Simulation summary

monoclinic Zr6N5 (131) surface (C2/m, #12)
functional: r²SCAN
remark: on (131), with the saddle 0.53 eV below the gas
activation barrier E_a for dissociative adsorption of H2O(g) calculated with the r2SCAN functional: 0.00 eV

monoclinic Hf3TiN (11-1) surface (C2/m, #12)
functional: r²SCAN
remark: on (11−1), with the saddle 1.07 eV below the gas
activation barrier E_a for dissociative adsorption of H2O(g) calculated with the r2SCAN functional: 0.00 eV

rhombohedral Zr3NbC4 (01-18) surface (R-3m, #166)
functional: r²SCAN
remark: on (01−18), with the saddle 0.40 eV below the gas
activation barrier E_a for dissociative adsorption of H2O(g) calculated with the r2SCAN functional: 0.00 eV

monoclinic Nd3Pd5Sn5 (313) surface (C2/m, #12)
functional: r²SCAN
remark: on (313), with the saddle 0.27 eV below the gas
activation barrier E_a for dissociative adsorption of H2O(g) calculated with the r2SCAN functional: 0.00 eV

orthorhombic ordered Hf2.5Zr1.5N (021) surface (Ibam, #72)
functional: r²SCAN
remark: on (021), with the saddle 0.84 eV below the gas
activation barrier E_a for dissociative adsorption of H2O(g) calculated with the r2SCAN functional: 0.00 eV

orthorhombic Sc3NiGe2 (010) surface (Pnma, #62)
functional: r²SCAN
remark: on (010), with the saddle 1.24 eV below the gas
activation barrier E_a for dissociative adsorption of H2O(g) calculated with the r2SCAN functional: 0.00 eV

double perovskite Ba2MnWO6 (111) surface (Fm-3m, #225)
functional: r²SCAN
remark: on (111), with the saddle 0.68 eV below the gas
activation barrier E_a for dissociative adsorption of H2O(g) calculated with the r2SCAN functional: 0.00 eV

LaTiN2 (Pmmn), (001) surface
functional: r²SCAN
remark: on (001), with the saddle 0.99 eV below the gas
activation barrier E_a for dissociative adsorption of H2O(g) calculated with the r2SCAN functional: 0.00 eV